DFT results

tin germanide SnGe11 (space group Pmm2, No. 25), neutral Sn-on-Ge antisite (Sn(Ge)) (site 5 of 7), germanium-rich, 24 atoms/cell
functional: r2SCAN meta-GGA
defect formation enthalpy ΔH_f: -0.05 eV

ScGa2AlN4 (space group Cmmm), Fe substituting for Ga, 1 in 8
functional: r2SCAN meta-GGA
a-axis lattice constant: 6.024 Å
lattice parameter b: 8.466 Å
cell parameter along the c axis: 3.020 Å
mean dopant-site bond length (CN = 6): 2.145 Å
relative change in volume per atom: 0.182 %

intermetallic La4CuZn (space group P4/mmm, No. 123)
functional: DFT (PBEsol)
bulk modulus B_0: 28 GPa

intermetallic IrAl3 (space group P42/mnm, No. 136)
functional: DFT (PBEsol)
ΔE_f: -0.54 eV atom⁻¹

tungsten platinum silicide WPt2Si3 (space group Pmc21, No. 26)
functional: MACE-MPA-0 (machine-learned potential)
Voigt–Reuss–Hill shear modulus: 85.08 GPa
polycrystalline Young's modulus (Hill): 226.3 GPa
highest Γ-point phonon frequency of the simulation cell: 364.9 1/cm
Poisson's ratio ν_H in the Hill approximation: 0.330
polycrystalline longitudinal elastic wave velocity v_l: 5.214 km/s
shear sound speed (polycrystalline): 2.627 km/s

Co8Ge3Mn4Si (space group Pm-3m, No. 221)
functional: DFT (PBEsol)
magnetization M: 1.25 Bohr magnetons per atom

Mg2Au3Ag3 (space group Immm), (100) surface, 9.6 Å film
functional: r2SCAN+D4
E_surf: 1.02 J m⁻²

magnesium cadmium zinc telluride Mg2CdZn2Te5 (space group I-4m2, No. 119), (100) slab, thickness t = 6.7 Å
functional: DFT (PBEsol)
electron affinity (EA): 3.72 eV

SrPt2ZnGe (space group I-4m2), (100) surface, 8.7 Å film
functional: HISS
WF: 3.75 eV

intermetallic Y2Pd4GaSn3 (space group C222, No. 21), Cu dopant on a Pd site (Cu(Pd)) (site 2 of 3), site fraction 1/12
functional: r2SCAN+SOC
remark: doubtful: it includes the strain energy of another functional's geometry
ΔE_sub: 0.83 eV

intermetallic Ti2Ir3Rh3 (space group P-6m2, No. 187)
functional: BLYP
density of states N(E) averaged over approximately E_F ± 0.4 eV: 0.825 states/eV per atom

vanadium palladium telluride VPdTe4 (space group Cm, No. 8)
functional: DFT (PBEsol)
magnetization M: 0.00 Bohr magnetons per atom

gallium aluminum nitride Ga2AlN3 (space group Pm, No. 6), neutral Ga vacancy (V(Ga)) (site 4 of 4), 48-site supercell
functional: r2SCAN meta-GGA
total spin magnetic moment of the cell: 3 μB
maximum local spin moment: 0.571 μB

magnesium platinum gallium oxide Mg2PtGaO6 (space group R3, No. 146), Cd dopant on a Ga site (Cd(Ga)), site fraction 1/4
functional: HSE06 hybrid DFT
ΔE_sub: 3.99 eV

BaNa2Se4Si (space group I-42m, No. 121), (100) slab, thickness t = 7.4 Å
functional: r2SCAN meta-GGA
electron affinity (EA): 3.30 eV

mercury oxide HgO (space group P3221, No. 154), Ge dopant on a Hg site (Ge(Hg)), site fraction 1/12
functional: rVV10
ΔE_sub: -2.18 eV